Computed values

rhombohedral ordered Ba0.5Sr0.5TlI3 in R3, neutral barium-on-thallium antisite defect (site 2 of 2), 30-atom simulation cell
functional: DFT (PBEsol)
calculated max. energy gap near EF: 2.914 eV
calculated occupied-unoccupied gap: 0.389 eV